Computed values

Formula, Case, Theory, Remark, Voronoi spin population of the atom [electrons], Spin-up minus spin-down s occupation in the atom's PAW sphere [electrons], Atomic p spin population ρ_p (PAW sphere) [electrons], Integrated d spin density inside the atomic PAW sphere [electrons]
Si, "tin–nitrogen defect pair (Sn_Si–Nᵢ), charge 0, spin 1/2, about Cs symmetry, nucleus: Si with 1 N at 1.73 Å and 3 Si at 2.29 to 2.65 Å, with the most spin", HSE06, sensitive to the k-mesh, 0.375, 0.023, 0.130, 0.002